DFT results

SiCl$_{2}$ adsorbed on the Ni(111) surface by detailed balance with unit sticking on rev-vdW-DF2 (remark: this method missed its lab check on binding energies) => log₁₀ of the desorption rate coefficient in s⁻¹ at 200 °C -12.9, log₁₀ of the desorption rate coefficient in s⁻¹ at 300 °C -7.8, log₁₀ of the desorption rate coefficient in s⁻¹ at 400 °C -4.3
Ru (0001), bare, reaction HBpin → B(pin)* + H* (HBpin = pinacolborane), supercell area of 1.01 nm² by r²SCAN+rVV10 (remark: not checked against measurements) => energy of the adsorbed products relative to the separated reactants -2.15 eV
hydroxylated low-quartz SiO$_{2}$(0001) with 9.7 geminal Si-OH per nm², etch step (*O)2Si(OH)2 + SF4(g) → (*O)2SiF(OH) + SF3(OH)(g) (SF4 replacing OH), cell area 1.44 nm² by transition-state theory on RPBE//r²SCAN+rVV10 (remark: r2SCAN+rVV10 missed its lab check on barriers) => common logarithm of the reaction frequency per free site in s⁻¹ at 25 °C, gas supplied at 1 Torr -23.9, common logarithm of the reaction frequency per free site in s⁻¹ at 250 °C, gas supplied at 1 Torr -13.5, common logarithm of the reaction frequency per free site in s⁻¹ at 600 °C, gas supplied at 1 Torr -7.9
CaAuIn (Pnma), r2SCAN structure, axes b < a < c by PBEsol + Boltzmann transport with a constant mean free path (remark: the same calculation in r2SCAN missed its lab check) => apparent carrier conc. n$_{Hall}$ at 295 K (from magnitude of avg. R$_{H}$) 3.20 ×10²² cm⁻³, Hall mobility at 295 K divided by the mean free path in nm 0.970 cm2/V·s
amorphous InGaZnO4 of low density (5.24 g/cm³), Zn atom (bonded to 4 O; 3.43 Å from the defect) at interstitial H (charge +1; as a hydroxyl; nearest metals Ga at 2.4 Å, In at 2.6 Å, Zn at 3.2 Å, Zn at 3.4 Å and Ga at 3.8 Å) by HSE06 on r²SCAN geometries (remark: such values missed their lab check; a learned potential made the glass; the structure isn't a minimum in HSE06) => ⁶⁷Zn quadrupole coupling constant (C_Q) 28.2 MHz
the gas-phase dissociative ionization e⁻ + SnH3Me → SnH2Me + H⁺ + 2 e⁻ by CCSD(T)//ωB97X-D3(BJ) (remark: not checked against measurements) => thermochemical reaction threshold ΔE(0 K) 16.84 eV
gas-phase dissociative electron attachment e⁻ + MoMeF5 → MoMeF4 + F⁻ by PBE0-D3(BJ)//ωB97X-D3(BJ) (remark: not checked against measurements) => thermochemical reaction threshold ΔE(0 K) -0.09 eV
Ge (Fd-3m) with Al on 0.463% of the Ge sites (2.0×10²⁰ cm⁻³), periodic array of neutral dopants, at the undoped r2SCAN lattice, no spin-orbit coupling, conduction band edge taken at L by r2SCAN meta-GGA (remark: not checked against measurements) => v$_{doped}$/v$_{undoped}$ (band velocity at the Fermi surface, supercell folding corrected) 0.99, Bloch spectral weight of the unfolded band at the Fermi level E$_{F}$ 98 %, relative Al weight in the band's Fermi-surface states 0.5 %, projection of the pristine host band onto the atom the dopant replaces, at the Fermi surface 0.5 %
aqueous cleavage of the Si-Si bond of SiH-Si at a corner of a ten-atom cage cut from silicon and capped with H, as on a (111) face (a cluster model of silicon) by water, associative reaction in pure water with 3 more waters included explicitly by ωB97M-V/C-PCM//B3LYP-D4 (remark: this method missed its lab check; in ωB97M-V/SMD it lies below a neighboring minimum, so is no barrier from that side) => Gibbs free energy of the first transition state (Si-O bond formation and 2 H transfers) relative to the separated reactants at 25 °C 127.5 kJ/mol, ΔG(separated reactants → TS3) at 25 °C with 2 H transfers in TS3 139.4 kJ/mol
gaseous CrO2Cl(NH2)⁻, doublet, anion of: amidochlorodioxochromium by ωB97X-D3(BJ) => Hirshfeld charge on Cr 0.56 e, partial charge per O atom (Hirshfeld) -0.44 e, Hirshfeld charge on Cl -0.38 e, stockholder (Hirshfeld) charge on the amido ligand -0.29 e, unpaired spin population on chromium from Hirshfeld analysis 1.01, Hirshfeld spin population ρ$_{spin}$ of each O -0.03
bare (110)-oriented molybdenum surface, F atom (in F3Si; bonded to Si) of reacted SiF4 (split into F3Si (on Mo) and F (on Mo)), θ = 0.89 nm⁻² by r²SCAN ΔSCF on r²SCAN+rVV10 geometries (remark: not checked against measurements; other products may be lower) => F 1s binding energy shift relative to F bonded to Si in gas-phase SiF$_{4}$ (work function of the adsorbate-free surface added) -4.01 eV, ΔBE_initial(F 1s) vs. F bonded to Si in SiF$_{4}$(g), with Φ of the adsorbate-free surface added -1.13 eV, electronic relaxation part of the work-function-corrected fluorine 1s XPS shift vs. F attached to Si in SiF$_{4}$ vapour (Φ of the adsorbate-free surface added) -2.88 eV
W (110), bare, bis(diethylamino)silane adsorbed on a full inhibitor layer of aniline (bound by aniline → C6H6N* + ½ H2; 2.0 per nm²), supercell area of 1.48 nm² by transition-state theory on r²SCAN+rVV10 (remark: not checked against measurements; with estimated vibrations) => molecular desorption activation energy from the local Arrhenius slope at 250 °C 2.24 eV, log10 A (s⁻¹), molecular desorption, 250 °C 20.5, common logarithm of k$_{des}$ in s⁻¹ for the molecularly adsorbed species leaving intact at 150 °C -6.2, common logarithm of k$_{des}$ in s⁻¹ for the molecularly adsorbed species leaving intact at 250 °C -1.1, common logarithm of k$_{des}$ in s⁻¹ for the molecularly adsorbed species leaving intact at 350 °C 2.3
amorphous Al$_{2}$O$_{3}$ with 7.2×10¹⁴ OH/cm², MoCl5 adsorbed on a full inhibitor layer of (dimethylamino)dimethyl(octyl)silane (bound by SiMe2(nOct)(NMe2) + H* → SiC10H23* + C2H7N; 2.7 per nm²), less one molecule per cell,, supercell area of 1.11 nm² by transition-state theory on rev-vdW-DF2//r²SCAN+rVV10 (remark: not checked against measurements; energies may be too low, as the slab itself rearranged; it binds more strongly between the inhibitors; one patch of a glass that a learned potential made; rates may be too high at low temperature; the slab has a lower form; with estimated vibrations) => molecular desorption activation energy from the local Arrhenius slope at 400 °C 0.60 eV, common logarithm of k$_{des}$ in s⁻¹ for the molecularly adsorbed species leaving intact at 250 °C 10.7, common logarithm of k$_{des}$ in s⁻¹ for the molecularly adsorbed species leaving intact at 400 °C 12.0, common logarithm of k$_{des}$ in s⁻¹ for the molecularly adsorbed species leaving intact at 550 °C 12.8
an isolated pair of neutral Se and Pb atoms, lowest electronic state found, spin-unrestricted by scalar-relativistic r²SCAN => ⟨S²⟩ at 1.4 Å 0.00, ⟨S²⟩ at 1.5 Å 0.00, ⟨S²⟩ at 1.6 Å 0.00, ⟨S²⟩ at 1.8 Å 0.00, ⟨S²⟩ at 2 Å 0.00, ⟨S²⟩ at 2.2 Å 0.00
SrTiO$_{3}$ in its perovskite form, (110) film at +1% biaxial strain, space group Cc, pseudocubic axes a ≤ b by PBEsol on r²SCAN+rVV10 geometries (remark: not checked against measurements; its symmetry isn't settled) => mean Born effective charge Z*$_{aa}$ of O -3.22 e, mean Born effective charge Z*$_{bb}$ of O -3.22 e, average Born effective charge of O along the c axis -3.05 e
dissociation of adsorbed CH$_{3}$NH$_{2}$ into CH$_{2}$NH$_{2}$* and H* on Al-terminated RuAl(100) by harmonic transition-state theory on RPBE//rev-vdW-DF2 => log10(k$_{rev}$/s⁻¹) at 300 °C, per site at unit coverages -0.5, base-10 logarithm of the reactive sticking coefficient at 300 °C -12.4
clean Si(100) surface with the p(2×2) buckled-dimer reconstruction, one impact of a neutral 35 eV Ar atom, incident along the normal, on a line that passes 1.79 Å from Si at the top and 0.84 Å from Si 1.4 Å below the top, slab at 0 K by r²SCAN molecular dynamics (remark: one trajectory, not a mean) => maximum penetration depth of Ar below the topmost surface atom (negative if above it) 1.65 Å, projectile–Si distance of closest approach 1.62 Å, maximum recoil energy of any Si target atom 7.02 eV
CH3CHCH2 adsorbed on Rh(111) by rev-vdW-DF2 => minimum adsorbate–surface C–Rh distance 2.17 Å, longest C-H bond length in the adsorbate 1.11 Å, largest C-C bond length inside the adsorbate 1.50 Å
O vacancy with added 2 H near the interface of HfO2 on Si(001), 0.3 Å into the amorphous HfO2 from interface 1, the upper (001) face of Si against HfO2 by HSE06 hybrid DFT (remark: one site in one model; the passivant doesn't stay bonded at the defect; its depth differs with its charge; this method missed its lab check) => (+2/0) charge transition level above the Si VBM 0.70 eV
Al_6/m-HfO$_{2}$(-111) (clean surface), lowest-lying isomer found, unreacted with the support by r²SCAN+rVV10 (remark: this method missed its lab check) => energy per atom relative to the bulk metal 0.71 eV, E$_{b}$ = (E$_{slab}$ + n E$_{atom}$ − E$_{cluster}$/slab)/n 3.03 eV, E$_{frag}$ (4 + 2 atoms, fragments adsorbed) 1.61 eV, E$_{frag}$ (3 + 3 atoms, fragments adsorbed) 1.70 eV
CH$_{3}$NH* dissociation to CH$_{3}$N* + H* on the NiSi(111) surface exposing both Ni and Si by rev-vdW-DF2 (remark: not checked against measurements) => reaction energy at infinite separation of the adsorbed species -0.30 eV
C (Fd-3m), Ge on C's site at the coherent twin boundary on (111), charge 0 by r2SCAN meta-GGA => Bader charge of Ge at the site nearest the fault plane 1.68 e, d$_{NN}$(Ge), site closest to fault plane 1.771 Å, germanium Bader net charge away from the fault (bulk-like site) 1.70 e, shortest interatomic distance to Ge at a site far from the fault 1.767 Å, relaxation volume Ω$_{rel}$ in the bulk-like region distant from the fault 11.1 Å^3
gaseous SnH3F⁻, doublet, anion of: fluorotrihydridotin by ωB97X-D3(BJ) => largest H–Sn–H bond angle 104 deg
amorphous multicomponent oxide with In, Ga and Zn cations in a mole ratio of 1:3:6, Ga atom (bonded to 4 O; 2.82 Å from the defect) at interstitial H (charge -1; as a hydroxyl; nearest metals Zn at 2.5 Å, Zn at 2.6 Å, Zn at 2.7 Å, Ga at 2.8 Å and Ga at 2.8 Å) by LAK on r²SCAN geometries (remark: such values missed their lab check; a learned potential made the glass; metals trap two of the electrons, and in HSE06 such forms are almost never as stable as charge +1) => quadrupole interaction constant C_Q of the ⁷¹Ga nucleus 15.6 MHz